First-principles data

bare GaAs (001) face with the α variant of the centered 4×4 reconstruction, reaction SiH4(g) → SiH3* + H* (dissociative adsorption; SiH3 goes to the As atom and H to the Ga atom) at the two atoms of one dimer (bare Ga and bare As), the dimer is the middle one of its block, 1.28 nm² cell by transition-state theory on RPBE//r²SCAN+rVV10 (remark: r2SCAN+rVV10 missed its lab check on barriers) → log10 of the rate in s⁻¹ per unoccupied site for gas-phase reactant at 1 Torr crossing the barrier at 400 °C -6.2, log10 of the rate in s⁻¹ per unoccupied site for gas-phase reactant at 1 Torr crossing the barrier at 550 °C -4.5, log10 of the rate in s⁻¹ per unoccupied site for gas-phase reactant at 1 Torr crossing the barrier at 700 °C -3.3
4H-SiC(000-1), otherwise H-terminated, reaction SiCl2(g) + CH3* → CH2(SiHCl2)* (insertion in a surface bond) at a surface C atom, a neighbouring C bears H, 0.98 nm² cell by transition-state theory on RPBE//r²SCAN+rVV10 (remark: not checked against measurements) → log10 of the rate in s⁻¹ per unoccupied site for gas-phase reactant at 1 Torr crossing the barrier at 1100 °C -5.8, log10 of the rate in s⁻¹ per unoccupied site for gas-phase reactant at 1 Torr crossing the barrier at 1350 °C -4.5, log10 of the rate in s⁻¹ per unoccupied site for gas-phase reactant at 1 Torr crossing the barrier at 1600 °C -3.5
β-Si₃N₄(0001) passivated by 6.0 NH₂ and 6.0 NH per nm², etch step (*N)Si(OH)3 + H2O(g) → *NH + Si(OH)4(g) (H2O breaking the last Si-N back bond; once the site has reacted with 2 H2O), 1.50 nm² cell by transition-state theory on r²SCAN+rVV10 (remark: this method missed its lab check on barriers) → base-10 logarithm of the forward rate per unoccupied site in s⁻¹, from the gas at 1 Torr, 25 °C -16.9, base-10 logarithm of the forward rate per unoccupied site in s⁻¹, from the gas at 1 Torr, 250 °C -8.9, base-10 logarithm of the forward rate per unoccupied site in s⁻¹, from the gas at 1 Torr, 600 °C -4.5, log10 of the rate constant (s⁻¹) from the adsorbed state at 25 °C -15.3, log10 of the rate constant (s⁻¹) from the adsorbed state at 250 °C -3.5, log10 of the rate constant (s⁻¹) from the adsorbed state at 600 °C 2.8
α-cristobalite SiO2(101) with 4.9 single silanols per nm², etch step (*O)2SiF2 + MeOH(g) → (*O)SiF2(OCH3) + *OH (MeOH breaking the Si-O back bond; once the site has reacted with 1 HF), 1.63 nm² cell by transition-state theory on HSE06-D3(BJ)//r²SCAN+rVV10 with a CCSD(T) cluster correction (remark: r2SCAN+rVV10 missed its lab check on barriers; a higher saddle may lie on the way) → log10 of the forward rate per vacant site (s⁻¹) from the gas at a reactant partial pressure of 1 Torr and 250 °C -5.3, log10 of the forward rate per vacant site (s⁻¹) from the gas at a reactant partial pressure of 1 Torr and 600 °C -2.7, log10 of the rate constant in s⁻¹ for reaction from the adsorbed state at 25 °C -11.1, log10 of the rate constant in s⁻¹ for reaction from the adsorbed state at 250 °C -1.4, log10 of the rate constant in s⁻¹ for reaction from the adsorbed state at 600 °C 3.7
Si(100)-(2×1):H with one H on each dimer atom, etch step (*Ge)(*Si)(*SiH)SiF + HF(g) → (*Si)(*SiH)SiF2 + *GeH (HF breaking the Si-Ge back bond; Ge in place of one of the site's Si neighbours), 1.18 nm² cell by transition-state theory on rev-vdW-DF2//r²SCAN+rVV10 (remark: r2SCAN+rVV10 missed its lab check on barriers) → base-10 logarithm of the forward rate per unoccupied site in s⁻¹, from the gas at 1 Torr, 25 °C -14.5, base-10 logarithm of the forward rate per unoccupied site in s⁻¹, from the gas at 1 Torr, 250 °C -7.0, base-10 logarithm of the forward rate per unoccupied site in s⁻¹, from the gas at 1 Torr, 600 °C -2.9, log10 of the rate constant (s⁻¹) from the adsorbed state at 25 °C -10.0, log10 of the rate constant (s⁻¹) from the adsorbed state at 250 °C -0.5, log10 of the rate constant (s⁻¹) from the adsorbed state at 600 °C 4.6
Si₀.₅Ge₀.₅(100)-(2×1), with one H on each dimer atom, etch step (*Ge)2(*SiH)GeH + H2O(g) → (*Ge)2GeH(OH) + *SiH2 (H2O breaking the Ge-Si dimer bond), 1.22 nm² cell by transition-state theory on HSE06-D3(BJ)//r²SCAN+rVV10 (remark: r2SCAN+rVV10 missed its lab check on barriers; one random arrangement of the alloy) → base-10 logarithm of the forward rate per unoccupied site in s⁻¹, from the gas at 1 Torr, 25 °C -19.6, base-10 logarithm of the forward rate per unoccupied site in s⁻¹, from the gas at 1 Torr, 250 °C -9.9, base-10 logarithm of the forward rate per unoccupied site in s⁻¹, from the gas at 1 Torr, 600 °C -4.6, log10 of the rate constant (s⁻¹) from the adsorbed state at 25 °C -13.6, log10 of the rate constant (s⁻¹) from the adsorbed state at 250 °C -2.7
bare (110) face of InP, reaction Si2H6(g) → SiH3* + SiH3* (dissociative adsorption; SiH3 goes to the In atom and SiH3 to the P atom) at two top atoms that surface each other across a trough (bare In and bare P), 1.47 nm² cell by transition-state theory on r²SCAN+rVV10 (remark: this method missed its lab check on barriers) → log10 of the gas-surface reaction rate per available site (s⁻¹) at a reactant partial pressure of 1 Torr and 400 °C -0.8, log10 of the gas-surface reaction rate per available site (s⁻¹) at a reactant partial pressure of 1 Torr and 550 °C -0.3, log10 of the gas-surface reaction rate per available site (s⁻¹) at a reactant partial pressure of 1 Torr and 700 °C 0.0, log10 of the rate constant (s⁻¹) for reaction from the adsorbed state at 400 °C 5.1, log10 of the rate constant (s⁻¹) for reaction from the adsorbed state at 550 °C 6.3, log10 of the rate constant (s⁻¹) for reaction from the adsorbed state at 700 °C 7.1
Ge(111), with one Br on each top Ge atom, etch step (*Ge)3GeBr + HBr(g) → (*Ge)2GeBr2 + *GeH (HBr breaking the Ge-Ge back bond), 1.25 nm² cell by transition-state theory on r²SCAN+rVV10 (remark: this method missed its lab check on barriers) → log10 of the forward rate per vacant site (s⁻¹) from the gas at a reactant partial pressure of 1 Torr and 25 °C -51.0, log10 of the forward rate per vacant site (s⁻¹) from the gas at a reactant partial pressure of 1 Torr and 250 °C -28.1, log10 of the forward rate per vacant site (s⁻¹) from the gas at a reactant partial pressure of 1 Torr and 600 °C -15.7, log10 of the rate constant in s⁻¹ for reaction from the adsorbed state at 25 °C -45.1, log10 of the rate constant in s⁻¹ for reaction from the adsorbed state at 250 °C -21.0